Mo₃S₃SeTe₂ (space group Cm, monoclinic)
functional: HSE06+D3
computed VBM–CBM gap: 1.24 eV

Sr2ZnPAs (space group Cmc21), (110) surface, 16.3 Å film
functional: HSE06
computed VBM–CBM gap: 1.28 eV

TiNi2Al5, (100) film, about 8 Å thick (on the ordered crystal's own axes)
functional: HSE06
computed VBM–CBM gap: 0.00 eV

In₃AgRh₂La₃(101̄0) surface (space group P6̄2m, hexagonal), 13.1 Å thick film
functional: HSE06
computed VBM–CBM gap: 0.00 eV

Zn₆Ir₂Mg, thin film exposing the (112̄0) face, t_film ≈ 7 Å, surface ∥ parent {10-10}_hex
functional: r2SCAN
computed VBM–CBM gap: 0.00 eV

Hg₂CdSeO₆(001) surface (space group P1̄, triclinic), 13.9 Å thick film
functional: HSEsol
computed VBM–CBM gap: 2.73 eV

AlB2-type molybdenum diboride(112̄0) surface, 7.5 Å thick film
functional: r2SCAN
computed VBM–CBM gap: 0.00 eV
experiment: bulk MoB2 (hexagonal, P6/mmm): band gap = 0 eV (metallic, no gap)

americium(III) chloride (space group P6₃/m, hexagonal)
functional: PBEsol
remark: doubtful
computed VBM–CBM gap: 0.00 eV